optB88-vdW//rev-vdW-DF2 run on conversion of the ring species cyclo[C(CH₂CH₃)CH₂CH₂CH₂CH₂CH]* to cyclo[C(CH₂CH₃)CH₂CH₂CH₂CHCH]* with release of H* onto Mo(111) (remark: not checked against measurements) finished: ΔE_rxn (species adsorbed separately) = -0.44 eV
ωB97M-V//r2SCAN+rVV10 with a CCSD(T) cluster correction run on silanol-terminated SiO₂(101) in the α-cristobalite structure, αOH = 4.9 OH/nm² (single silanols only), reaction O-Zr(C5H5)(NMe2)2* → O-ZrH(C5H5)(NMe2)* + MeN=CH2 (β-hydride elimination; following O-H* + ZrCp(NMe2)3 → O-Zr(C5H5)(NMe2)2* + HNMe2; the grafted Zr is bonded to one O of the surface), 1.63 nm² cell (remark: not checked against measurements) finished: energy of reaction to the separated products = 2.33 eV, reaction energy to the adsorbed products, before desorption = 1.67 eV, E_des (product) = 0.65 eV
r2SCAN+rVV10//rev-vdW-DF2 run on the reaction Me-amd* + HI* → HMe-amd* + I* on Rh(111), HMe-amd: N,N'-dimethylacetamidine, Me-amd: N,N'-dimethylacetamidinate (remark: not checked against measurements; the slab's lower magnetic state isn't used) finished: ΔE_rxn (species adsorbed separately) = -2.19 eV
r2SCAN+rVV10//rev-vdW-DF2 run on reaction dmpd* → CH3C(CH2)CHC(CH2)CH2* + H* on Ru(10-15), dmpd: 2,4-dimethylpentadienyl (remark: not checked against measurements) finished: ΔE_rxn (species adsorbed separately) = -0.17 eV
RPBE//r2SCAN+rVV10 run on clean Cu(110), reaction SiMe3(NMe2) → C5H14NSi* + H* (by C-H scission; SiMe3(NMe2) = (dimethylamino)trimethylsilane), 1.08 nm² cell (remark: not checked against measurements) finished: ΔEr for forming the adsorbed products from the non-interacting reactants, with the surface annealed = 0.93 eV
optB88-vdW//rev-vdW-DF2 run on NH₂NH* → NH₂* + NH* on N/Ti-terminated TiN(100) (remark: not checked against measurements) finished: ΔE_rxn (species adsorbed separately) = -0.81 eV
rev-vdW-DF2 run on RuO₂_ads → RuO_ads + O_ads step on the Ru/Si-terminated surface of CsCl-type RuSi(110) (remark: this method puts whole depositions too far uphill; the surface itself rearranges) finished: ΔE_rxn (species adsorbed separately) = 0.57 eV
optB88-vdW//rev-vdW-DF2 run on reaction Ni(Cp)* → Ni(cyclo[CCHCHCHCH])* + H* on Ni/Si-terminated NiSi(111) (remark: this method puts whole depositions too far uphill) finished: ΔE_rxn (species adsorbed separately) = -0.12 eV
rev-vdW-DF2 run on elementary step CH₃OH* → CH₃O* + H* at the Co/Si-terminated (110) surface of CoSi₂ (remark: not checked against measurements) finished: ΔE_rxn (species adsorbed separately) = -0.94 eV
rev-vdW-DF2 run on the reaction CNH2* → CNH* + H* on Al/Rh-terminated RhAl(110) (remark: not checked against measurements) finished: ΔE_rxn (species adsorbed separately) = -0.09 eV
optB88-vdW//r2SCAN+rVV10 run on a-Al₂O₃ (7.2 OH/nm²), reaction O-[C3H9Si]* + MoOF4 → O-MoOF3* + [C3H9Si]F at a full inhibitor layer of (dimethylamino)trimethylsilane (bound by SiMe3(NMe2) + H* → SiC3H9* + C2H7N; 2.7 per nm²), less one molecule per cell,, 1.11 nm² cell (remark: not checked against measurements; one patch of a glass that a learned potential made; the slab has a lower form) finished: E(adsorbed products) − E(separated reactants) = -1.74 eV, reaction energy to the fully separated products, referenced to the separated reactants = -0.86 eV
r2SCAN+rVV10//rev-vdW-DF2 run on reaction Si2H6* → 2 SiH3* on Si-terminated C54-TiSi2(111) (remark: not checked against measurements) finished: ΔE_rxn (species adsorbed separately) = -0.37 eV
r2SCAN+rVV10//rev-vdW-DF2 run on the reaction CH3CH2CH2* → CH3CH2CH* + H* on Si-terminated HfSi(210) (axes b < c < a) (remark: not checked against measurements) finished: ΔE_rxn (species adsorbed separately) = -0.43 eV
r2SCAN+rVV10//rev-vdW-DF2 run on the reaction W((CH3)3CN)2(N(CH3)2)* → W((CH3)3CN)2* + N(CH3)2* on Si-terminated tetragonal WSi2(112) (remark: this method puts whole depositions too far uphill) finished: ΔE_rxn (species adsorbed separately) = -0.65 eV
optB88-vdW//rev-vdW-DF2 run on surface reaction SiH₂N(CH₃)₂* → SiHN(CH₃)₂* + H* on the Si-terminated IrSi(011) surface (axes b < a < c) (remark: not checked against measurements) finished: ΔE_rxn (species adsorbed separately) = -0.18 eV
rev-vdW-DF2//r2SCAN+rVV10 run on a-Si₃N₄ with 4.3 NH₂/nm² and 4.3 NH/nm², reaction N-H* + PH2(tBu) → N-PH2* + isobutane (PH2(tBu) = (tert-butyl)phosphine), 1.16 nm² cell (remark: not checked against measurements; its edge-sharing tetrahedra may be unusually reactive; one patch of a glass that a learned potential made; the slab has a lower form) finished: E(adsorbed products) − E(separated reactants) = -0.45 eV, reaction energy to the fully separated products, referenced to the separated reactants = -0.15 eV, ΔEr for non-interacting reactants going to non-interacting products, with the surface annealed = -0.31 eV, byproduct desorption energy, E_des = 0.30 eV
r2SCAN+rVV10//rev-vdW-DF2 run on loss of one H atom from adsorbed CH₂CHC to the surface, forming CHCHC* and H*, on Al-terminated Al₃Ti(110) (remark: not checked against measurements) finished: ΔE_rxn (species adsorbed separately) = 0.17 eV
HSE06-D3(BJ)//r2SCAN+rVV10 with a CCSD(T) cluster correction run on Si(111) with a monolayer of H (one on each outermost Si atom), etch step (*Si)SiH2(OH) + H(g) → *Si• + SiH3(OH)(g) (H• breaking the last Si-Si back bond), 1.15 nm² cell (remark: not checked against measurements; a state may be no true minimum) finished: ΔE_rxn from isolated reactants to adsorbed products (before desorption) = -1.18 eV, energy required to desorb the volatile reaction product = 0.24 eV
optB88-vdW//rev-vdW-DF2 run on dissociation of adsorbed SiH₂OH into SiHOH* and H* on Si-terminated t-MoSi₂(112) (tetragonal) (remark: not checked against measurements) finished: ΔE_rxn (species adsorbed separately) = -0.27 eV
RPBE//rev-vdW-DF2 run on the reaction Cu(hfac)(vtms)* → Cu(vtms)* + hfac* on Al-terminated θ-CuAl2(001), hfac: hexafluoroacetylacetonate, vtms: vinyltrimethylsilane, SiC5H12 (remark: this method puts whole depositions too far uphill; the surface itself rearranges) finished: ΔE_rxn (species adsorbed separately) = -1.00 eV
HSE06-D3(BJ)//r2SCAN+rVV10 run on otherwise H-covered Si(001)-2×1, with its top three layers of Ge, reaction Cl* + H* → HCl(g) (recombinative desorption) at neighbouring atoms of two dimers in one row (Ge-Cl and Ge-H), 2.36 nm² cell (remark: not checked against measurements) finished: energy of reaction to the separated products = 2.38 eV
optB88-vdW//rev-vdW-DF2 run on H-transfer step from adsorbed CH₃CHCHC to the Ni(111) surface, CH₃CHCHC* → CH₃CCHC* + H* (remark: not checked against measurements) finished: ΔE_rxn (species adsorbed separately) = 0.10 eV
optB88-vdW//rev-vdW-DF2 run on O-transfer step from adsorbed WOF₃ to the W(110) surface, WOF₃* → WF₃* + O* (remark: this method puts whole depositions too far uphill) finished: ΔE_rxn (species adsorbed separately) = -0.42 eV
optB88-vdW//rev-vdW-DF2 run on the reaction Mo(N(CH3)2)* → Mo(CH3NCH2)* + H* on Mo/N-terminated β-Mo2N(001) (remark: this method puts whole depositions too far uphill) finished: ΔE_rxn (species adsorbed separately) = 0.06 eV